| crystal | space group | case | functional | remark | result |
|---|---|---|---|---|---|
| beta-Ga₂O₃ | #12 | Mg_Ga-Si_Ga, charge +1, spin 1/2, on the Ga site with 4 O at a mean 1.84 Å and the Ga site with 6 O at a mean 2.00 Å, about C1 symmetry, nucleus: Ga with 6 O at 1.94 to 2.09 Å, 2.09 Å from the atom with the most spin | r2SCAN on HSE06 geometries | - | quadrupole coupling eQVzz/h of ⁶⁹Ga 17.0 MHz; net spin on the atom (in its Voronoi cell) -0.007 electrons |
| hexagonal GaN | - | Zn_Ga-V_Ga, charge -1, spin 3/2, about C1 symmetry, nucleus: Ga with 4 N at 1.93 to 1.95 Å, 5.16 Å from the atom with the most spin | DD-PBE0 on HSE06 geometries | the sign means little, as η is near 1 | quadrupole coupling eQVzz/h of ⁶⁹Ga -8.68 MHz |
| monoclinic ZrO₂ | #14 | Ga_Zr-Ga_Zr, charge -1, spin 1/2, about C1 symmetry, nucleus: Ga with 6 O at 1.93 to 2.07 Å, part of the defect, 1.98 Å from the atom with the most spin | PBEsol on HSE06 geometries | this charge is never the stable one | quadrupole coupling eQVzz/h of ⁶⁹Ga 14.6 MHz; net spin on the atom (in its Voronoi cell) -0.007 electrons |
| Ga1 In1 O4 Zn1 | #10 | N_O-N_O, Ga and Zn ordered in rows, charge -1, spin 1/2, on the O site with 2 Ga and 2 Zn at a mean 2.03 Å and the O site with 2 Ga and 2 Zn at a mean 2.03 Å, about C1 symmetry, nucleus: Ga with 4 O at 1.87 to 2.19 Å and 1 N at 1.91 Å, 1.91 Å from the atom with the most spin | HSE06 | - | quadrupole coupling eQVzz/h of ⁶⁹Ga -21.8 MHz; field-gradient asymmetry η 0.85; net spin on the atom (in its Voronoi cell) -0.007 electrons; net s spin on the atom (in its PAW sphere) -0.007 electrons; net p spin on the atom (in its PAW sphere) -0.009 electrons; net d spin on the atom (in its PAW sphere) 0.004 electrons |